## Li4BaZn4 in P-3m1
DFT-r2SCAN results
density: 3.86 g/cm³
cohesive energy: 1.72 eV/atom
states at Fermi level: 0.446 per eV per atom

## NaLi2CaF5 in P4/mmm
DFT-r2SCAN results
density: 2.76 g/cm³
energy above competing phases: 79 meV/atom
cohesive energy: 4.59 eV/atom

## Hg4As2BrCl in Pmma
r2SCAN+rVV10 results
density: 7.61 g/cm³
energy above competing phases: 29 meV/atom
cohesive energy: 1.79 eV/atom

## scheelite YNbO4
r2SCAN+rVV10 results
density: 5.56 g/cm³
energy above competing phases: -114 meV/atom
cohesive energy: 7.27 eV/atom
measured: density 5.7 g/cm³ (fergusonite, tetragonal, natural mineral)

## Ca3La2YO3(BO3)3 in P1
DFT-r2SCAN results
density: 4.32 g/cm³
energy above competing phases: 43 meV/atom
cohesive energy: 6.68 eV/atom

## HgICl in Pmm2
r2SCAN+D4 results
density: 5.77 g/cm³

## SrPbSn in C2/m
DFT-r2SCAN results
density: 6.86 g/cm³
cohesive energy: 3.13 eV/atom
states at Fermi level: 0.519 per eV per atom

## Mg2BeZn3 in R-3m
DFT-r2SCAN results
density: 4.71 g/cm³
cohesive energy: 2.02 eV/atom
states at Fermi level: 0.184 per eV per atom